Simulation summary

Q: What does transition-state theory with Eckart tunneling on PBE0-D3(BJ)//ωB97X-D3(BJ) give for the exchange reaction SnHCl$_{3}$(g) + BH$_{3}$(g) → SnH$_{2}$Cl$_{2}$(g) + BH$_{2}$Cl(g) (remark: not checked against measurements; overstated, as the saddle lies below the reactants)?
A: The log₁₀ of the second-order rate constant (cm³ molecule⁻¹ s⁻¹) in the infinite-pressure limit at 100 °C is -11.8, the log₁₀ of the second-order rate constant (cm³ molecule⁻¹ s⁻¹) in the infinite-pressure limit at 200 °C is -12.1, the log₁₀ of the second-order rate constant (cm³ molecule⁻¹ s⁻¹) in the infinite-pressure limit at 300 °C is -12.2 and the log₁₀ of the second-order rate constant (cm³ molecule⁻¹ s⁻¹) in the infinite-pressure limit at 400 °C is -12.3.

Task: estimate the transition-state theory with Eckart tunneling on PW6B95-D3(BJ)//ωB97X-D3(BJ) result for the protonolysis reaction WOF$_{4}$(g) + CH$_{3}$SH(g) → WO(CH$_{3}$S)F$_{3}$(g) + HF(g) (remark: the same calculation in ωB97M-V missed its lab check on rates).
Answer: log₁₀ of the second-order rate constant (cm³ molecule⁻¹ s⁻¹) in the infinite-pressure limit at 100 °C -20.2, log₁₀ of the second-order rate constant (cm³ molecule⁻¹ s⁻¹) in the infinite-pressure limit at 200 °C -18.9, log₁₀ of the second-order rate constant (cm³ molecule⁻¹ s⁻¹) in the infinite-pressure limit at 300 °C -18.0 and log₁₀ of the second-order rate constant (cm³ molecule⁻¹ s⁻¹) in the infinite-pressure limit at 400 °C -17.4

Task: estimate the transition-state theory with Eckart tunneling on CCSD(T)//ωB97X-D3(BJ) result for the protonolysis reaction SiH(CH$_{3}$)$_{3}$(g) + H$_{2}$(g) → SiH$_{2}$(CH$_{3}$)$_{2}$(g) + CH$_{4}$(g) (remark: the same calculation in ωB97M-V missed its lab check on rates).
Answer: log₁₀ of the second-order rate constant (cm³ molecule⁻¹ s⁻¹) in the infinite-pressure limit at 100 °C -53.6, log₁₀ of the second-order rate constant (cm³ molecule⁻¹ s⁻¹) in the infinite-pressure limit at 200 °C -45.1, log₁₀ of the second-order rate constant (cm³ molecule⁻¹ s⁻¹) in the infinite-pressure limit at 300 °C -39.4 and log₁₀ of the second-order rate constant (cm³ molecule⁻¹ s⁻¹) in the infinite-pressure limit at 400 °C -35.3

Q: What does transition-state theory with Eckart tunneling on CCSD(T)//ωB97X-D3(BJ) give for the protonolysis reaction Zn(C$_{2}$H$_{5}$)(NH$_{2}$)(g) + NH$_{3}$(g) → Zn(NH$_{2}$)$_{2}$(g) + C$_{2}$H$_{6}$(g) (remark: the same calculation in ωB97M-V missed its lab check on rates; its basis overbinds saddles with such heavy atoms, so the barrier is probably too low)?
A: The log₁₀ of the second-order rate constant (cm³ molecule⁻¹ s⁻¹) in the infinite-pressure limit at 100 °C is -27.4, the log₁₀ of the second-order rate constant (cm³ molecule⁻¹ s⁻¹) in the infinite-pressure limit at 200 °C is -24.6, the log₁₀ of the second-order rate constant (cm³ molecule⁻¹ s⁻¹) in the infinite-pressure limit at 300 °C is -22.7 and the log₁₀ of the second-order rate constant (cm³ molecule⁻¹ s⁻¹) in the infinite-pressure limit at 400 °C is -21.2.